First-principles data

Compound; Symmetry; Theory; Result
LaNiPtGa2; P4/nmm; DFT-r2SCAN; "ħω_p (intraband, unscreened) 3.91 eV; unscreened plasma energy (minimum over polarisation directions) 2.60 eV; first (lowest) plasmon energy 13.23 eV; Q_LSP (−ε′/ε″) at 633 nm 0.10; solar absorptance of an opaque sample 39 %; luminous transmittance T_lum for a 10 nm thin film 27 %"
La₆GeSe₂S₃; C2/m; r2SCAN+rVV10; "ħω_p (intraband, unscreened) 3.08 eV; unscreened plasma energy (minimum over polarisation directions) 2.59 eV; first (lowest) plasmon energy 11.73 eV; solar absorptance of an opaque sample 55 %; luminous transmittance T_lum for a 10 nm thin film 61 %; energy width ΔE of the hyperbolic window 0.00 eV"
AuAg₂Mg₃Y₃; P-62m; DFT-r2SCAN; "ħω_p (intraband, unscreened) 3.77 eV; unscreened plasma energy (minimum over polarisation directions) 3.04 eV; first (lowest) plasmon energy 5.02 eV; Q_LSP (−ε′/ε″) at 633 nm 0.57; solar absorptance of an opaque sample 34 %; luminous transmittance T_lum for a 10 nm thin film 32 %"
Sc4RhPdCu2; R-3m; DFT-r2SCAN; "ħω_p (intraband, unscreened) 5.12 eV; unscreened plasma energy (minimum over polarisation directions) 5.03 eV; first (lowest) plasmon energy 12.63 eV; Q_LSP (−ε′/ε″) at 633 nm 0.54; solar absorptance of an opaque sample 39 %; luminous transmittance T_lum for a 10 nm thin film 52 %"
Zn₅Ag₅Sr₂; Pmmm; DFT-r2SCAN; "ħω_p (intraband, unscreened) 6.22 eV; unscreened plasma energy (minimum over polarisation directions) 5.22 eV; first (lowest) plasmon energy 8.44 eV; Q_LSP (−ε′/ε″) at 633 nm 1.5; solar absorptance of an opaque sample 21 %; luminous transmittance T_lum for a 10 nm thin film 39 %"
BaPd2AgIn4; R-3m; DFT-r2SCAN; "ħω_p (intraband, unscreened) 5.11 eV; unscreened plasma energy (minimum over polarisation directions) 2.79 eV; first (lowest) plasmon energy 10.33 eV; Q_LSP (−ε′/ε″) at 633 nm 0.42; solar absorptance of an opaque sample 36 %; luminous transmittance T_lum for a 10 nm thin film 39 %"
LaScCu2; P4/mmm; DFT-r2SCAN; "ħω_p (intraband, unscreened) 4.89 eV; unscreened plasma energy (minimum over polarisation directions) 4.23 eV; first (lowest) plasmon energy 11.92 eV; Q_LSP (−ε′/ε″) at 633 nm 0.17; solar absorptance of an opaque sample 39 %; luminous transmittance T_lum for a 10 nm thin film 33 %"
AlMnCrW; F-43m; DFT-r2SCAN; "ħω_p (intraband, unscreened) 2.88 eV; first (lowest) plasmon energy 22.46 eV; solar absorptance of an opaque sample 47 %; luminous transmittance T_lum for a 10 nm thin film 13 %; interband ε_2 averaged over 800–2500 nm 15"
Rh₃Ho₇; P6₃mc; DFT-r2SCAN; "ħω_p (intraband, unscreened) 1.19 eV; unscreened plasma energy (minimum over polarisation directions) 1.12 eV; first (lowest) plasmon energy 12.74 eV; Q_LSP (−ε′/ε″) at 633 nm 0.10; solar absorptance of an opaque sample 43 %; luminous transmittance T_lum for a 10 nm thin film 27 %"
Y5Ni2Te2; Cmcm; r2SCAN+rVV10; "ħω_p (intraband, unscreened) 1.69 eV; unscreened plasma energy (minimum over polarisation directions) 1.35 eV; first (lowest) plasmon energy 14.37 eV; solar absorptance of an opaque sample 52 %; luminous transmittance T_lum for a 10 nm thin film 40 %; energy width ΔE of the hyperbolic window 0.00 eV"
RhNb₂Si₂; P4/mbm; DFT-r2SCAN; "ħω_p (intraband, unscreened) 2.90 eV; first (lowest) plasmon energy 20.69 eV; solar absorptance of an opaque sample 44 %; luminous transmittance T_lum for a 10 nm thin film 20 %; energy width ΔE of the hyperbolic window 0.00 eV; interband ε_2 averaged over 800–2500 nm 36"
ZnFe₄W; F-43m; DFT-r2SCAN; "ħω_p (intraband, unscreened) 3.15 eV; first (lowest) plasmon energy 7.34 eV; solar absorptance of an opaque sample 39 %; luminous transmittance T_lum for a 10 nm thin film 17 %; interband ε_2 averaged over 800–2500 nm 50"
IrCrTi₂; P4/mmm; DFT-r2SCAN; "ħω_p (intraband, unscreened) 3.99 eV; unscreened plasma energy (minimum over polarisation directions) 3.52 eV; first (lowest) plasmon energy 14.28 eV; solar absorptance of an opaque sample 44 %; luminous transmittance T_lum for a 10 nm thin film 17 %; energy width ΔE of the hyperbolic window 0.00 eV"
Ti₂ZrHfN₄; P2/m; DFT-r2SCAN; "ħω_p (intraband, unscreened) 6.99 eV; unscreened plasma energy (minimum over polarisation directions) 6.72 eV; first (lowest) plasmon energy 15.21 eV; Q_LSP (−ε′/ε″) at 633 nm 3.4; solar absorptance of an opaque sample 21 %; luminous transmittance T_lum for a 10 nm thin film 65 %"
PtCa₄; I4₁/amd; DFT-r2SCAN; "ħω_p (intraband, unscreened) 2.83 eV; first (lowest) plasmon energy 9.15 eV; Q_LSP (−ε′/ε″) at 633 nm 1.7; solar absorptance of an opaque sample 32 %; luminous transmittance T_lum for a 10 nm thin film 59 %; energy width ΔE of the hyperbolic window 0.00 eV"
Os₃Ru₃W₂; Pm; DFT-r2SCAN; "ħω_p (intraband, unscreened) 5.75 eV; unscreened plasma energy (minimum over polarisation directions) 4.81 eV; solar absorptance of an opaque sample 36 %; luminous transmittance T_lum for a 10 nm thin film 14 %; energy width ΔE of the hyperbolic window 0.00 eV; interband ε_2 averaged over 800–2500 nm 47"
Ir₃Rh₂Mo₃; Immm; DFT-r2SCAN; "ħω_p (intraband, unscreened) 5.77 eV; unscreened plasma energy (minimum over polarisation directions) 4.91 eV; Q_LSP (−ε′/ε″) at 633 nm 0.15; solar absorptance of an opaque sample 29 %; luminous transmittance T_lum for a 10 nm thin film 8 %; energy width ΔE of the hyperbolic window 0.00 eV"
Mo₉Se₁₁; P6₃/m; DFT-r2SCAN; "ħω_p (intraband, unscreened) 0.71 eV; unscreened plasma energy (minimum over polarisation directions) 0.54 eV; first (lowest) plasmon energy 21.64 eV; solar absorptance of an opaque sample 63 %; luminous transmittance T_lum for a 10 nm thin film 39 %; energy width ΔE of the hyperbolic window 0.00 eV"
Al₇Ag₁₆Y₆; Fm-3m; DFT-r2SCAN; "ħω_p (intraband, unscreened) 2.12 eV; first (lowest) plasmon energy 11.02 eV; Q_LSP (−ε′/ε″) at 633 nm 0.78; solar absorptance of an opaque sample 35 %; luminous transmittance T_lum for a 10 nm thin film 34 %; interband ε_2 averaged over 800–2500 nm 54"
CuLa₂N₂; I4/mmm; DFT-r2SCAN; "ħω_p (intraband, unscreened) 3.93 eV; unscreened plasma energy (minimum over polarisation directions) 3.55 eV; first (lowest) plasmon energy 1.49 eV; photon-energy span of the clear window above the plasmon 0.00 eV; solar absorptance of an opaque sample 62 %; luminous transmittance T_lum for a 10 nm thin film 60 %"
AlRuNb₆; Pm-3; DFT-r2SCAN; "ħω_p (intraband, unscreened) 3.49 eV; first (lowest) plasmon energy 20.92 eV; Q_LSP (−ε′/ε″) at 633 nm 0.42; solar absorptance of an opaque sample 32 %; luminous transmittance T_lum for a 10 nm thin film 13 %; interband ε_2 averaged over 800–2500 nm 71"
SnZrSc; P4/nmm; DFT-r2SCAN; "ħω_p (intraband, unscreened) 2.76 eV; unscreened plasma energy (minimum over polarisation directions) 1.44 eV; first (lowest) plasmon energy 15.24 eV; solar absorptance of an opaque sample 47 %; luminous transmittance T_lum for a 10 nm thin film 21 %; energy width ΔE of the hyperbolic window 0.00 eV"
FeY₂; I4/mmm; r2SCAN+rVV10; "ħω_p (intraband, unscreened) 3.01 eV; unscreened plasma energy (minimum over polarisation directions) 2.48 eV; first (lowest) plasmon energy 12.55 eV; Q_LSP (−ε′/ε″) at 633 nm 0.16; solar absorptance of an opaque sample 44 %; luminous transmittance T_lum for a 10 nm thin film 30 %"
La₃PSe₂; C2/m; r2SCAN+rVV10; "ħω_p (intraband, unscreened) 4.03 eV; unscreened plasma energy (minimum over polarisation directions) 3.78 eV; first (lowest) plasmon energy 1.72 eV; photon-energy span of the clear window above the plasmon 0.02 eV; solar absorptance of an opaque sample 53 %; luminous transmittance T_lum for a 10 nm thin film 80 %"